Simulation summary

LDA+U predicts that Ba2V2Se2OF2 (space group I4/mmm, no. 139) (remark: not the ground state) has a maximum local spin moment of 2.559 μB.

r2SCAN meta-GGA gives RhGaS (space group Pmn21) (+2% uniaxial strain along [010]) a lowest optical phonon frequency at Γ (imaginary shown as negative) of 84.61 1/cm.

DFT (PBEsol) gives Sn2PbSi (space group P-6m2, no. 187) (remark: without LO-TO splitting) a highest-frequency Γ mode without LO–TO splitting of 402 1/cm.

SCAN+rVV10 gives Pb5S4Te (space group I-4m2, no. 119) a direction-averaged hole mass m_h (harmonic mean) of 0.564 mₑ.